Calculated properties

When Si on the Te site in Bi2O2Te (space group I4/mmm) (1 in 5) is calculated with DFT-HSE06, the substitutional energy is 2.57 eV.
We ran DFT-r2SCAN on neutral interstitial H in In5GaN6 (space group P2) (24-atom cell) and found that its displacement d_max of the most displaced host atom is 0.224 angstrom.
We ran vdW-DF-cx on neutral Ir on the Ti site in TiTaIr2 (space group P4/mmm) (32-atom cell) and found that its DOS near E_F (about ±0.4 eV) is 0.585 states/eV per atom.
We ran HSE06+D3 on a sheet of ScSbSeTe2 (space group C2/m) (1 layer) and found that its energy of cleavage is 0.22 J/m2.
We ran DFT-r2SCAN on a neutral Zn vacancy in Y6RhZn (space group C2/m) (32-atom cell, from the pure elements) and found that its energy of formation is 0.84 eV.
We ran HSE12s on a (110) film of Zr2NbAg (about 7 Å thick, with Cd for the outermost Ag) and found that its workfunction is 4.29 eV.
When Al on the Ge site in ZnGeAs2 (space group P-4m2) (1 in 8) is calculated with DFT-HSE06, the DOS near E_F (about ±0.4 eV) is 0.199 states/eV per atom.
We ran optB86b-vdW on NiSeS (space group P213) and found that its DOS near E_F (about ±0.4 eV) is 0.686 states/eV per atom.
We ran DFT-r2SCAN on the (11-20) surface of Hf6AlN (space group R-3) (12.4 Å film) and found that its workfunction is 3.69 eV.
We ran PET-MAD-S 1.6 (machine-learned potential) on a neutral Al vacancy (next to 3 Ag and 9 Al) in Ag3Al5 (space group P2/m) (32-atom cell, Ag-rich) and found that its energy of formation is 0.78 eV.
We ran DFT-HSE06 on HfCuGe2(100) surface (space group P4/nmm) (5.6 Å film) and found that its workfunction is 4.36 eV.
When CuBi (space group Pmma) is calculated with DFT (LDA), the calculated band gap is 0.00 eV. In experiments on CuBi (phase not stated), the band gap is 0 eV (a metal, no gap).
We ran DFT-HSE06 on the (11-20) surface of KRhSe2 (space group R3m) (3.8 Å film) and found that its workfunction is 3.81 eV.
When a nanosheet of H3CdSI3 (space group P1) (2 layers) is calculated with DFT (LDA) (remark: doubtful), the valence band maximum below the vacuum level is 5.35 eV.
When a neutral Si vacancy (site 5 of 6) in Si11C (space group P-4m2) (48-atom cell, Si-rich) is calculated with AM05 (remark: doubtful: it includes the strain energy of another functional's geometry), the energy of formation is 3.06 eV.
We ran DFT-r2SCAN on C substituting for N (next to 3 Mo and 3 V) in TiVMo2N4 (space group P-6m2) (1 in 16) and found that its DOS near E_F (about ±0.4 eV) is 0.391 states/eV per atom.